First-principles data

Experimentally, unstrained InS (orthorhombic, Pnnm) has a band gap of 2.07 eV (4.2 K).
Q: What does LDA give for orthorhombic InS (No. 58) (-4.5% biaxial strain in the (010) plane) (remark: doubtful: it relaxed to a cell whose proportions differ from the given one's by over 8%)?
A: The calculated band gap is 0.0 eV.